anion-substituted rock-salt Ga₀.₇₅Sc₀.₂₅N with O on 12.5% of the anion sublattice and compensating vacancies on 4.17% of the cation sublattice, stress-free, one quasi-random Ga34Sc12N42O6 cell; HSE06 on r²SCAN+rVV10 geometries (remark: not checked against measurements); highest filled level relative to the wurtzite phase's (aligned at the anions) 0.24 eV; lowest empty level relative to the wurtzite phase's (aligned at the anions) -0.29 eV
layered hexagonal phase of Al₀.₇₅Sc₀.₂₅N with an yttrium cation fraction of 8.33%, constrained to stay flat, stress-free, one quasi-random Al32Sc12Y4N48 cell; HSE06 on r²SCAN+rVV10 geometries (remark: not checked against measurements); highest filled level relative to the wurtzite phase's (aligned at the anions) 1.20 eV; lowest empty level relative to the wurtzite phase's (aligned at the anions) -0.53 eV
layered hexagonal (held flat) AlN with B on 8.33% of the cation sites, with the dopants filling whole columns along c, stress-free, Al44B4N48 cell; HSE06 on r²SCAN+rVV10 geometries (remark: not checked against measurements); highest filled level relative to the wurtzite phase's (aligned at the anions) 1.67 eV; lowest empty level relative to the wurtzite phase's (aligned at the anions) 0.02 eV
Be-doped zincblende AlN (6.25% cation substitution) with charge-compensating vacancies on 2.08% of the N sites, stress-free, one quasi-random Al45Be3N47 cell; HSE06 on r²SCAN+rVV10 geometries (remark: not checked against measurements); highest filled level relative to the wurtzite phase's (aligned at the anions) -0.07 eV; lowest empty level relative to the wurtzite phase's (aligned at the anions) -0.21 eV